LDA run on LiBaGaP2 in C2/m, (100) surface, 21.6 Å film finished: EA = 3.08 eV
r2SCAN+SOC run on Na2CdSTe(11-20) in P3m1, No. 156, 9.1 Å thick layer finished: EA = 2.60 eV
r2SCAN+rVV10 run on Bi2SSe2 in Pnma, (001) surface, 5.8 Å film finished: EA = 4.46 eV
r2SCAN run on InGeTe3 in P-31m, sheet, 2 layers finished: EA = 4.39 eV
r2SCAN+D3(BJ) run on GaAl2N2P(11-20) in P3m1, No. 156, 6.7 Å thick layer finished: EA = 3.82 eV
r2SCAN run on NaMg2InSe4(100) in I-42m, No. 121, 6.2 Å thick layer finished: EA = 3.73 eV
HSEsol run on HgZnS2(010) in Pmc2_1, No. 26, 20.7 Å thick layer finished: EA = 4.56 eV
r2SCAN+rVV10 run on KHO(010) in P2_1/c, No. 14, 7.9 Å thick layer finished: EA = 0.74 eV